reaction Br₂ + GaCl₂(SbH₂)(H₂O) → SbH₂Br + GaBrCl₂(H₂O) in aqueous solution, undissociated species, c = 1 mol/L, pure H2O as implicit solvent only | LC-ωPBE-D3(BJ)/SMD//B3LYP-D4 (remark: checked against only a few measurements) | ΔG of reaction (25 °C): -247.2 kJ/mol